| Formula | Symmetry | Method | Temperature derivative of the energy gap near 300 K at constant lattice parameters [meV/K] | Electronic dielectric constant calculated with PBEsol | Static dielectric constant (PBEsol) | Mean energy of the infrared-active phonon modes at the PBEsol level [meV] |
|---|---|---|---|---|---|---|
| Sc2MoO6 | P42/mnm | DFT (PBEsol) | -0.392 | 6.20 | 55.8 | 77 |